Within harmonic transition-state theory on r²SCAN+rVV10//rev-vdW-DF2, the elementary step CHNH2* + * → CNH2* + H* on Ru(10-11) (remark: the same calculation in rev-vdW-DF2 missed its lab check on barriers) is found to have a log10 k_fwd (s⁻¹) at 200 °C of 11.0, a log10 k_fwd (s⁻¹) at 300 °C of 11.4, a log10 k_fwd (s⁻¹) at 400 °C of 11.8 and a log10(k_rev/s⁻¹) at 300 °C, per site at unit coverages of 3.2.
Within harmonic transition-state theory on RPBE//rev-vdW-DF2, the elementary step CHCO* + * → CHC* + O* on Mo(321) is found to have a log10 k_fwd (s⁻¹) at 200 °C of 8.7, a log10 k_fwd (s⁻¹) at 300 °C of 9.5, a log10 k_fwd (s⁻¹) at 400 °C of 10.1 and a log10(k_rev/s⁻¹) at 300 °C, per site at unit coverages of -4.8.